DFT results

| crystal | symmetry | case | theory | result |
|---|---|---|---|---|
| plutonium monosulfide | R-3m, #166 | (01-12) surface plane, terminated by PuS over PuS | DFT-r2SCAN | surface relaxation Δz of the outer Pu atoms (relative to the slab center, outward positive) -0.12 Å; surface relaxation Δz of the outer S atoms (relative to the slab center, outward positive) 0.12 Å |
| BaAu3Ge | P4/nmm | (201) surface, ending in Ge over Au | DFT-r2SCAN | surface relaxation Δz of the outer Ge atoms (relative to the slab center, outward positive) -0.04 Å |
| Hg4ZnTe5 | R3m, #160 | (11-20) surface plane, terminated by Hg4ZnTe5 over Hg4ZnTe5 | r2SCAN+rVV10 | surface relaxation Δz of the outer Zn atoms (relative to the slab center, outward positive) -0.78 Å |
| CuC2NH2Br | P-1, #2 | (1-10) surface plane, terminated by H over H | r2SCAN+rVV10 | surface relaxation Δz of the outer H atoms (relative to the slab center, outward positive) -0.36 Å |
| GdP5 | P2_1/m, #11 | (10-1) surface plane, terminated by 2 P over GdP2 | DFT-r2SCAN | surface relaxation Δz of the outer P atoms (relative to the slab center, outward positive) -0.42 Å |
| SrCa2LaTe4 | P2/m, #10 | (001) surface plane, terminated by a half layer of SrCa over 2 Te | r2SCAN+rVV10 | surface relaxation Δz of the outer Sr atoms (relative to the slab center, outward positive) -0.13 Å; surface relaxation Δz of the outer Ca atoms (relative to the slab center, outward positive) -0.39 Å |
| LiClO4·3H2O | P63mc | (11-20) surface, ending in half a plane of H over half a plane of H and O | r2SCAN+rVV10 | surface relaxation Δz of the outer H atoms (relative to the slab center, outward positive) -0.32 Å |
| TaRuPd2 | P4/mmm, #123 | (001) surface plane, terminated by a half layer of Pd over TaRu | DFT-r2SCAN | surface relaxation Δz of the outer Pd atoms (relative to the slab center, outward positive) -0.24 Å |
| YBi2Cu2O4Se2 | I4/mmm, #139 | (105) surface plane, terminated by O over Cu, O and Se | DFT-r2SCAN | surface relaxation Δz of the outer O atoms (relative to the slab center, outward positive) -0.28 Å |
| Ag2RuO2F4 | C2/m, #12 | (110) surface plane, terminated by F over Ag | r2SCAN+rVV10 | surface relaxation Δz of the outer F atoms (relative to the slab center, outward positive) -0.17 Å |
| MgV2O4 | I4_1/a, #88 | (101) surface plane, terminated by a half layer of V over Mg | r2SCAN+U | surface relaxation Δz of the outer V atoms (relative to the slab center, outward positive) -0.11 Å |
| Ca2Pt2Al | C2/c | (001) surface, ending in half a plane of Al over Ca | DFT-r2SCAN | surface relaxation Δz of the outer Al atoms (relative to the slab center, outward positive) -0.19 Å |
| NbS4 | C2/c, #15 | (11-1) surface plane, terminated by 3 S over S | r2SCAN+rVV10 | surface relaxation Δz of the outer S atoms (relative to the slab center, outward positive) 0.00 Å |
| HfFeGa5 | P4/mmm | (112) surface, ending in 2 Ga over HfFeGa | DFT-r2SCAN | surface relaxation Δz of the outer Ga atoms (relative to the slab center, outward positive) 0.20 Å |
| K2U3O8(IO3)4 | P-1, #2 | (011) surface plane, terminated by K over O | DFT-r2SCAN | surface relaxation Δz of the outer K atoms (relative to the slab center, outward positive) -0.30 Å |
| Au2(SeO3)2(SeO4) | Cmc2_1, #36 | (010) surface plane, terminated by Au2Se2O4 over Se | r2SCAN+rVV10 | surface relaxation Δz of the outer Se atoms (relative to the slab center, outward positive) -0.18 Å; surface relaxation Δz of the outer Au atoms (relative to the slab center, outward positive) -0.58 Å |
| BaTaSe3 | P6_3/mmc, #194 | (10-10) surface plane, terminated by Se over Ba | r2SCAN+rVV10 | surface relaxation Δz of the outer Se atoms (relative to the slab center, outward positive) 0.02 Å |
| Cs3NaPt2(CN)8·3H2O | C2/c | (11-1) surface, ending in N over C, NH, Cs (out of CsC), C, H, Pt (out of PtN), half a plane of C2O2, N (out of PtN), C (out of CsC), Cs, N and H | r2SCAN+rVV10 | surface relaxation Δz of the outer N atoms (relative to the slab center, outward positive) -0.07 Å |
| Ba2TmCu3O6 | P4/mmm, #123 | (103) surface plane, terminated by O over O and O | DFT-r2SCAN | surface relaxation Δz of the outer O atoms (relative to the slab center, outward positive) -0.54 Å |
| L10 FeNi | - | (100) surface plane, terminated by a half layer of Ni over Fe | DFT-r2SCAN | surface relaxation Δz of the outer Ni atoms (relative to the slab center, outward positive) -0.13 Å |
| TlEuMo2O8 | P4/nnc | (201) surface, ending in O (out of Mo2O2) over Tl (out of TlEu), O, half a plane of Mo2O2, O, O, Eu (out of TlEu), O, O, O, Mo2O (out of Mo2O2) and O | DFT-r2SCAN | surface relaxation Δz of the outer O atoms (relative to the slab center, outward positive) 0.09 Å |
| MgHg2 | I4/mmm, #139 | (001) surface plane, terminated by Hg over Mg | DFT-r2SCAN | surface relaxation Δz of the outer Hg atoms (relative to the slab center, outward positive) 0.33 Å |
| BiSn3Se6 | P2_1/m, #11 | (100) surface plane, terminated by Sn over Se and SnSe | r2SCAN+rVV10 | surface relaxation Δz of the outer Sn atoms (relative to the slab center, outward positive) -0.22 Å |
| SrBi2O6 | P-31m, #162 | (10-11) surface plane, terminated by O over O and Bi | DFT-r2SCAN | surface relaxation Δz of the outer O atoms (relative to the slab center, outward positive) -0.07 Å |
| Tl2Au2P2Se6 | C2/m, #12 | (100) surface plane, terminated by Se over Tl | r2SCAN+rVV10 | surface relaxation Δz of the outer Se atoms (relative to the slab center, outward positive) -0.04 Å |
| anticotunnite magnesium silicide | - | (100) surface plane, terminated by Mg over Mg and 2 Si | DFT-r2SCAN | surface relaxation Δz of the outer Mg atoms (relative to the slab center, outward positive) -0.49 Å |
| EuNiSi2 | Cmcm, #63 | (110) surface plane, terminated by Eu over Si | DFT-r2SCAN | surface relaxation Δz of the outer Eu atoms (relative to the slab center, outward positive) 0.01 Å |
| β-tin | I4_1/amd, #141 | (110) surface plane, terminated by Sn over Sn | DFT-r2SCAN | surface relaxation Δz of the outer Sn atoms (relative to the slab center, outward positive) -0.01 Å |
| LiCaSi2 | Pnma | (001) surface, ending in Si over Li | DFT-r2SCAN | surface relaxation Δz of the outer Si atoms (relative to the slab center, outward positive) -0.07 Å |
| BaCuScS3 | Cmcm, #63 | (011) surface plane, terminated by Cu over 2 S | DFT-r2SCAN | surface relaxation Δz of the outer Cu atoms (relative to the slab center, outward positive) -0.35 Å |
| nickel digermanide | Cmce, #64 | (110) surface plane, terminated by Ge over Ni | DFT-r2SCAN | surface relaxation Δz of the outer Ge atoms (relative to the slab center, outward positive) 0.06 Å |
| SmBS3 | Pna2_1, #33 | (100) surface plane, terminated by a half layer of S over Sm, B, S, S, S, S, B, Sm and 2 S | DFT-r2SCAN | surface relaxation Δz of the outer S atoms (relative to the slab center, outward positive) 0.07 Å |